Simulation summary

Crystal, Symmetry, Case, Theory, Remark, Result, experimental value
CaTiO3 (calcium titanate), Pm-3m, in the SrTiO3 lattice, PET-MAD-S 1.6 (machine-learned potential), -, Hill-averaged shear modulus GH 100.9 GPa; Young's modulus E in the Hill approximation 249.1 GPa; elastic constant C11 299.4 GPa; elastic constant C12 84.32 GPa; elastic constant C44 96.76 GPa; Poisson's ratio from the Hill-averaged bulk and shear moduli 0.234, "unstrained CaTiO3 (perovskite, Pnma): shear modulus 104 GPa, Poisson's ratio 0.25"
In3GaSb4, P-43m, -, MACE-MPA-0+D3(BJ) (machine-learned potential), -, Hill-averaged shear modulus GH 18.77 GPa; Young's modulus E in the Hill approximation 49.73 GPa; elastic constant C11 61.23 GPa; elastic constant C12 40.26 GPa; elastic constant C44 27.72 GPa; Poisson's ratio from the Hill-averaged bulk and shear moduli 0.325, -
LaScIn6, P4/mmm, -, SevenNet-l3i5 (machine-learned potential), -, Hill-averaged shear modulus GH 13.35 GPa; Young's modulus E in the Hill approximation 36.92 GPa; elastic constant C11 66.12 GPa; elastic constant C12 46.31 GPa; elastic constant C13 44.55 GPa; elastic constant C33 68.05 GPa, -
CdMnTe2, R3m, -, LDA, not the ground state, Hill-averaged shear modulus GH 12.00 GPa; Young's modulus E in the Hill approximation 33.11 GPa; elastic constant C11 64.95 GPa; elastic constant C12 38.87 GPa; elastic constant C13 34.53 GPa; elastic constant C33 67.29 GPa, -
ZnSe (zinc selenide), P4/nmm, -, PBE+D3(BJ), -, Hill-averaged shear modulus GH 20.79 GPa; Young's modulus E in the Hill approximation 50.73 GPa; energy relative to zinc blende 166.6 meV per atom; Poisson's ratio from the Hill-averaged bulk and shear moduli 0.220, "ZnSe (F-43m): shear modulus 29.1 GPa, Young's modulus 70.97 GPa; ZnSe (sphalerite, F-43m): Poisson's ratio 0.28 (CVD material)"
K2CuCl4, P4/mmm, -, PET-OMat-S+D3(BJ) (machine-learned potential), not the ground state, Hill-averaged shear modulus GH 8.86 GPa; Young's modulus E in the Hill approximation 22.18 GPa; elastic constant C11 31.16 GPa; elastic constant C12 4.57 GPa; elastic constant C13 8.88 GPa; elastic constant C33 27.03 GPa, -
MgZn5STe5, P3m1, -, PET-MAD-S 1.6 (machine-learned potential), -, Hill-averaged shear modulus GH 21.86 GPa; Young's modulus E in the Hill approximation 56.79 GPa; elastic constant C11 78.00 GPa; elastic constant C12 33.26 GPa; elastic constant C13 26.76 GPa; elastic constant C33 95.09 GPa, -
NaYSeTe, R3m, -, PET-MAD-S 1.6 (machine-learned potential), -, Hill-averaged shear modulus GH 22.65 GPa; Young's modulus E in the Hill approximation 55.60 GPa; elastic constant C11 75.41 GPa; elastic constant C12 18.84 GPa; elastic constant C13 18.28 GPa; elastic constant C33 49.82 GPa, -
TaV2Si3C6, P3m1, -, PET-MAD-S 1.6 (machine-learned potential), -, Hill-averaged shear modulus GH 116.0 GPa; Young's modulus E in the Hill approximation 293.8 GPa; elastic constant C11 386.0 GPa; elastic constant C12 108.1 GPa; elastic constant C13 123.1 GPa; elastic constant C33 409.5 GPa, -
Sn2PbSi5, Cm, in the Sn2GeSi5 lattice, MACE-MPA-0 (machine-learned potential), -, Hill-averaged shear modulus GH 18.33 GPa; Young's modulus E in the Hill approximation 50.61 GPa, -
Li2InPb, Fm-3m, -, PBE, -, Hill-averaged shear modulus GH 14.49 GPa; Young's modulus E in the Hill approximation 37.96 GPa; elastic constant C11 42.81 GPa; elastic constant C12 28.65 GPa; elastic constant C44 23.30 GPa; Poisson's ratio from the Hill-averaged bulk and shear moduli 0.310, -
InGaAsBi, Pmm2, in the InGaAsSb lattice, PBEsol, -, Hill-averaged shear modulus GH 19.46 GPa; Young's modulus E in the Hill approximation 52.64 GPa, -
AgAuSe, Cmcm, -, optB88-vdW, doubtful: it relaxed to a cell whose proportions differ from the given one's by over 8%, "Hill-averaged shear modulus GH 14.62 GPa; Young's modulus E in the Hill approximation 39.80 GPa; Poisson's ratio from the Hill-averaged bulk and shear moduli 0.362; speed of sound (longitudinal, polycrystalline) 2.649 km/s; aggregate shear-wave velocity VS 1.233 km/s; Debye temperature (elastic) 147.3 K", -
wurtzite magnesium telluride, -, -, PET-OMat-S (machine-learned potential), -, Hill-averaged shear modulus GH 11.84 GPa; Young's modulus E in the Hill approximation 31.75 GPa; elastic constant C11 50.74 GPa; elastic constant C12 28.32 GPa; elastic constant C13 21.51 GPa; elastic constant C33 55.04 GPa, -
MgZr3, Pm-3m, -, CHGNet 0.3.0 (machine-learned potential), -, Hill-averaged shear modulus GH 7.68 GPa; Young's modulus E in the Hill approximation 22.28 GPa; elastic constant C11 77.86 GPa; elastic constant C12 75.64 GPa; elastic constant C44 20.57 GPa; Poisson's ratio from the Hill-averaged bulk and shear moduli 0.451, -
CoPtNi2, R3m, -, PET-OMat-S (machine-learned potential), -, Hill-averaged shear modulus GH 97.26 GPa; Young's modulus E in the Hill approximation 252.1 GPa; elastic constant C11 372.2 GPa; elastic constant C12 147.4 GPa; elastic constant C13 114.6 GPa; elastic constant C33 359.4 GPa, -